{"compound": "reaction IrF* → Ir* + F* on Ir(111) precovered with 3.9 CO per nm²", "system": "slab cell with a surface area of 1.03 nm²", "method": "RPBE//rev-vdW-DF2", "remark": "this method puts whole depositions too far uphill", "reaction energy relative to isolated adsorbed species, without coadsorbate interactions [eV]": 1.56}
{"compound": "the gas-phase dissociative electron attachment e⁻ + GaMe(OSiMe3) → Ga(OSiMe3) + CH3⁻", "method": "B2GP-PLYP-D3(BJ)//ωB97X-D3(BJ)", "remark": "not checked against measurements", "thermodynamic threshold energy at 0 K [eV]": 0.81}
{"compound": "m-hafnium(IV) oxide", "system": "phosphorus replacing hafnium, charge 0, spin 1/2, about C1 symmetry, nucleus: O with 3 Hf at 2.08 to 2.14 Å, 2.8 Å from the atom with the most spin", "method": "r2SCAN on HSE06 geometries", "remark": "this charge is never the stable one", "electric quadrupole interaction constant eQV_zz/h of O-17 [MHz]": 0.69, "N↑ − N↓ in the atom's Voronoi cell [electrons]": 0.048}
{"compound": "a-SiO2 with a surface OH coverage of 4.1 per nm²", "system": "(cyclopentadienyl)tris(dimethylamido)hafnium adsorbed on a full inhibitor layer of 2,2,6,6-tetramethyl-3,5-heptanedione (enol) (bound by Hthd + OH* → C11H19O2* + H2O; 1.4 per nm²), less one molecule per cell,, in-plane cell area 1.45 nm²", "method": "ωB97M-V//r2SCAN+rVV10", "remark": "not checked against measurements; one patch of a glass that a learned potential made; the slab has a lower form", "molecular adsorption energy (negative if bound) [eV]": -1.13}
{"compound": "Ga dangling bond (backed by three N) with added OH near the interface of Al2O3 on Al0.25Ga0.75N(0001)", "system": "0.8 Å from the Al2O3/Ga-face Al0.25Ga0.75N(0001) interface (interface 1), on the Al0.25Ga0.75N side", "method": "DFT-HSE06", "remark": "one site in one model; the site was built around H, so may be tight; a lower structure may be missing; the passivant also bonds to other atoms; not checked against measurements", "BE relative to a free OH radical (positive = bound), charge state 0 initial and final [eV]": 4.32, "binding energy (positive if bound) relative to a free OH radical (Fermi level at the VBM of Al0.25Ga0.75N) [eV]": 1.33, "binding energy (positive if bound) relative to a free OH radical (Fermi level at mid-gap of Al0.25Ga0.75N) [eV]": 3.19, "binding energy (positive if bound) relative to a free OH radical (Fermi level at the CBM of Al0.25Ga0.75N) [eV]": 4.03}
{"compound": "a free-standing (001) film of 6 cation layers cut from polar orthorhombic (Pca21) HfO2", "system": "polar axis c, 1×2 cell, with 2 × (OH⁻ added on the positive face and H⁺ added on the negative face), doped with 2 Lu for Hf and 1 O vacancy per 52 Å² cell, dopants in the middle layers", "method": "PBEsol on r2SCAN+rVV10 geometries", "remark": "not checked against measurements; sensitive to the arrangement of H; its sign can depend on which middle layer the dopants took", "doping-induced shift of the vacuum level at the positive polar face relative to that at the negative polar face [eV]": -1.39}
{"compound": "gas-phase dissociative electron attachment e⁻ + TaF5(py) → TaF4(py)⁻ + F", "system": "py: pyridine", "method": "PBE0-D3(BJ)//ωB97X-D3(BJ)", "remark": "not checked against measurements; a ground state's spin is unsure", "thermodynamic threshold energy at 0 K [eV]": 4.98}
{"compound": "gaseous WCl6", "system": "name: tungsten hexachloride", "method": "ωB97M-V//ωB97X-D3(BJ)", "contribution of tungsten 5d atomic orbitals to the molecular orbital holding the excess electron in the relaxed anion [%]": 62, "contribution of chlorine 3p atomic orbitals to the molecular orbital holding the excess electron in the relaxed anion [%]": 35, "rms radius of the added electron's orbital at the anion equilibrium geometry [Å]": 1.8}